Calculated properties

## EtSH adsorbed on TiN(111), with a full layer of F in the places of the next N, intact molecule, surface coverage 1.08 nm^-2
r2SCAN+rVV10 results
remark: an idealized termination
net Bader charge on the adsorbate: 0.02 e
work function change on adsorption: 0.19 eV

## CCHCHCHCO adsorbed on Rh(100)
rev-vdW-DF2 results
net Bader charge on the adsorbate: -0.92 e
work function change on adsorption (one adsorbate per 1.16 nm²): -0.49 eV
highest harmonic wavenumber of the adsorbate: 3050 cm-1

## SiH4 adsorbed on the Co/Si-terminated (100) surface of CoSi precovered with 1.3 iPr-amd per nm², 1.56 nm² cell, iPr-amd: N,N'-diisopropylacetamidinate
rev-vdW-DF2 results
remark: it may split as it lands
net Bader charge on the adsorbate: -0.13 e
work function change on adsorption: 0.12 eV
highest harmonic wavenumber of the adsorbate: 2060 cm-1

## AlH(CH3) adsorbed at 7.3 I nm⁻² precoverage on the Al-terminated γ-TiAl(110) surface, surface cell area 1.37 nm²
rev-vdW-DF2 results
remark: the surface itself rearranges; an adsorbed state may be short-lived; the layer has a lower arrangement that the search missed; the search may have missed a lower arrangement of the layer; may include a further rebuilding of the surface
net Bader charge on the adsorbate: 0.66 e
work function change on adsorption: -0.34 eV
highest harmonic wavenumber of the adsorbate: 3026 cm-1

## Al(N(CH3)2)3 adsorbed on Al/Ni-terminated NiAl(110) precovered with 3.0 (EtCp) per nm², surface cell area 1.64 nm²
rev-vdW-DF2 results
remark: it may split as it lands
net Bader charge on the adsorbate: 0.00 e
work function change on adsorption: 0.04 eV
highest harmonic wavenumber of the adsorbate: 3007 cm-1

## SiHBr adsorbed on the Si-terminated HfSi(210) surface (b < c < a)
rev-vdW-DF2 results
net Bader charge on the adsorbate: -0.70 e
work function change on adsorption (one adsorbate per 1.07 nm²): 0.21 eV
highest harmonic wavenumber of the adsorbate: 1658 cm-1

## Al(CH3)3 adsorbed on Al-terminated RuAl(100) precovered with 1.9 dmbd per nm², 1.61 nm² cell, dmbd: 2,3-dimethylbutadiene
rev-vdW-DF2 results
net Bader charge on the adsorbate: -0.33 e
work function change on adsorption: 0.14 eV
highest harmonic wavenumber of the adsorbate: 3015 cm-1

## SiH3 adsorbed on (112)-oriented, Si-terminated tetragonal WSi2 after prior adsorption of 18.5 W atoms/nm², surface cell area 1.24 nm²
rev-vdW-DF2 results
remark: an adsorbed state may be short-lived; the layer is metastable
net Bader charge on the adsorbate: -0.52 e
work function change on adsorption: 0.07 eV
highest harmonic wavenumber of the adsorbate: 2135 cm-1

## SiH2I2 on Si-terminated Mo3Si(110) with a preadsorbed N(CH3)2 density of 3.7 × 10¹⁴ cm⁻², surface cell area 1.35 nm²
rev-vdW-DF2 results
remark: the layer rearranges into a higher form than its reference, and a lower one may exist; the search may have missed a lower arrangement of the layer
net Bader charge on the adsorbate: -0.59 e
work function change on adsorption: 0.63 eV
highest harmonic wavenumber of the adsorbate: 1525 cm-1

## CH4 on NbSi2(10-12) with Si termination and an Cl precoverage of 3.9 per nm², surface cell area 1.53 nm²
rev-vdW-DF2 results
net Bader charge on the adsorbate: -0.02 e
work function change on adsorption: -0.02 eV
highest harmonic wavenumber of the adsorbate: 3052 cm-1

## SiH2(NHtBu)2 adsorbed on fluorinated rutile SnO2(110), with 4.7 terminal F and 4.7 bridging F per nm², intact molecule, surface coverage 0.58 nm^-2
r2SCAN+rVV10 results
remark: the gap nearly closes, so it's sensitive to the cell and method; at best metastable, as a reacted form is lower in r2SCAN+rVV10
net Bader charge on the adsorbate: 0.86 e
vacuum level shift on adsorption: -2.35 eV
magnitude of the adsorbate's Hirshfeld spin moment: 0.84 μB

## CH3C(C)O on Pt(111)
rev-vdW-DF2 results
net Bader charge on the adsorbate: -0.16 e
work function change on adsorption (one adsorbate per 1.29 nm²): -0.12 eV
highest harmonic wavenumber of the adsorbate: 3057 cm-1